According to r²SCAN+rVV10, Mg2HgTe3 (space group I-4m2) has a bulk modulus K of 40 GPa.
According to r²SCAN+U, CsCuO (space group Cmce) has a bulk modulus K of 27 GPa.